Simulation summary

An In atom (with a share of the trapped electrons; neighbours O at 2.08, 2.09 and 2.13 Å; nearest metal In at 2.81 Å; 4.34 Å from the defect) at interstitial H (charge -1; as a hydroxyl; nearest metals Zn at 2.3 Å, In at 2.5 Å, In at 2.6 Å, In at 3.0 Å and Ga at 3.5 Å) in amorphous InGaZnO4 of low density (5.53 g/cm³) was studied in LAK on r²SCAN geometries (remark: such values missed their lab check, which had only other elements; a learned potential made the glass; metals trap two of the electrons, and in HSE06 such forms are almost never as stable as charge +1; includes a lasting rearrangement of the glass), where its ¹¹⁵In quadrupolar coupling constant C_Q equals -227 MHz and its quadrupolar asymmetry equals 0.38. Within r2SCAN, an In atom (bonded to 5 O; to 6 O without the defect; 2.56 Å from the defect) at an O vacancy (charge +2; the missing O was bonded to 3 In; nearest metals In at 2.3 Å, In at 2.6 Å, In at 2.6 Å, Zn at 2.9 Å and In at 2.9 Å) in amorphous oxide with a metal composition of In:Ga:Zn = 5:1:3 (remark: such values missed their lab check, which had only other elements; a learned potential made the glass) is found to have a ¹¹⁵In quadrupolar coupling constant C_Q of 227 MHz and a quadrupolar asymmetry of 0.39. Within HSE06 on r²SCAN geometries, an In atom (bonded to 5 O at 2.04 to 2.26 Å) in a-InZnO (In:Zn = 1:1) (defect-free, quenched sample 4) (remark: such values missed their lab check, which had only other elements; a learned potential made the glass) is found to have a ¹¹⁵In quadrupolar coupling constant C_Q of 121 MHz. Within LAK on r²SCAN geometries, an In atom (bonded to 5 O at 2.05 to 2.37 Å) in amorphous oxide with a metal composition of In:Ga:Zn = 2:2:1 (defect-free, quenched sample 2) (remark: such values missed their lab check, which had only other elements; a learned potential made the glass) is found to have a ¹¹⁵In quadrupolar coupling constant C_Q of 276 MHz. Within r2SCAN, an In atom (neighbours O at 2.06, 2.07, 2.15, 2.21 and 2.38 Å; nearest metal In at 3.19 Å; 2.61 Å from the defect) at an O vacancy (charge +2; the missing O was bonded to 3 In and 1 Ga; nearest metals Ga at 2.1 Å, In at 2.2 Å, In at 2.6 Å, In at 2.6 Å and Ga at 3.3 Å) in a-InGaO (In:Ga = 2:1) (remark: such values missed their lab check, which had only other elements; a learned potential made the glass) is found to have a ¹¹⁵In quadrupolar coupling constant C_Q of 368 MHz and a quadrupolar asymmetry of 0.31. An In atom (bonded to 6 O; 3.82 Å from the defect) at an O vacancy holding one H (charge +1; as H on metal; the missing O was bonded to 1 In, 1 Ga and 1 Zn; nearest metals Ga at 2.0 Å, Zn at 2.0 Å, In at 2.2 Å, In at 3.2 Å and In at 3.3 Å) in amorphous oxide with a metal composition of In:Ga:Zn = 4:2:3 was studied in r2SCAN (remark: such values missed their lab check, which had only other elements; a learned potential made the glass; includes a lasting rearrangement of the glass), where its ¹¹⁵In quadrupolar coupling constant C_Q equals 156 MHz and its quadrupolar asymmetry equals 0.37. An In atom (bonded to 5 O at 2.07 to 2.31 Å) in amorphous oxide with a metal composition of In:Ga:Zn = 2:1:1 (defect-free, quenched sample 2) was studied in LAK on r²SCAN geometries (remark: such values missed their lab check, which had only other elements; a learned potential made the glass), where its ¹¹⁵In quadrupolar coupling constant C_Q equals 212 MHz. An In atom (bonded to 6 O; 3.98 Å from the defect) at an O vacancy (charge 0; the missing O was bonded to 2 In and 2 Zn; nearest metals Zn at 2.1 Å, In at 2.3 Å, Zn at 2.3 Å, In at 2.5 Å and Zn at 2.9 Å) in amorphous In-Ga-Zn oxide (In:Ga:Zn = 5:1:6) was studied in HSE06 on r²SCAN geometries (remark: such values missed their lab check, which had only other elements; a learned potential made the glass; it may ionize in a larger cell; the sign means little, as η is near 1), where its ¹¹⁵In quadrupolar coupling constant C_Q equals -137 MHz. Within HSE06 on r²SCAN geometries, an In atom (neighbours O at 2.09, 2.11, 2.18, 2.26 and 2.47 Å; H at 1.83 Å; nearest metal In at 3.09 Å; 1.83 Å from the defect) at an O vacancy holding two H (charge 0; as two H on metals; the missing O was bonded to 4 In; nearest metals In at 1.8 Å, In at 2.4 Å, In at 2.5 Å, In at 3.1 Å and In at 3.7 Å) in In2O3 with an amorphous structure (remark: such values missed their lab check, which had only other elements; a learned potential made the glass) is found to have a ¹¹⁵In quadrupolar coupling constant C_Q of 277 MHz and a quadrupolar asymmetry of 0.84. Within HSE06 on r²SCAN geometries, an In atom (bonded to 6 O at 2.13 to 2.28 Å) in amorphous oxide with a metal composition of In:Ga:Zn = 1:1:2 (defect-free, quenched sample 6) (remark: such values missed their lab check, which had only other elements; a learned potential made the glass) is found to have a ¹¹⁵In quadrupolar coupling constant C_Q of -227 MHz. An In atom (bonded to 6 O; 3.19 Å from the defect) at an O vacancy holding one H (charge +1; as H on metal; the missing O was bonded to 1 In and 3 Zn; nearest metals Zn at 2.0 Å, Zn at 2.1 Å, Zn at 2.4 Å, In at 2.5 Å and In at 3.0 Å) in amorphous oxide with a metal composition of In:Ga:Zn = 3:1:1 was studied in LAK on r²SCAN geometries (remark: such values missed their lab check, which had only other elements; a learned potential made the glass), where its ¹¹⁵In quadrupolar coupling constant C_Q equals -327 MHz. Within r2SCAN, an In atom (bonded to 6 O at 2.08 to 2.37 Å) in amorphous oxide with a metal composition of In:Ga:Zn = 3:1:2 (defect-free, quenched sample 2) (remark: such values missed their lab check, which had only other elements; a learned potential made the glass) is found to have a ¹¹⁵In quadrupolar coupling constant C_Q of 177 MHz and a quadrupolar asymmetry of 0.33. An In atom (bonded to 5 O; 3.72 Å from the defect) at an O vacancy holding one H (charge +1; as H on metal; the missing O was bonded to 4 In; nearest metals In at 2.0 Å, In at 2.3 Å, In at 2.6 Å, In at 2.6 Å and In at 3.5 Å) in amorphous In-Ga-Zn oxide (In:Ga:Zn = 4:1:1) was studied in r2SCAN (remark: such values missed their lab check, which had only other elements; a learned potential made the glass), where its ¹¹⁵In quadrupolar coupling constant C_Q equals -86 MHz and its quadrupolar asymmetry equals 0.59.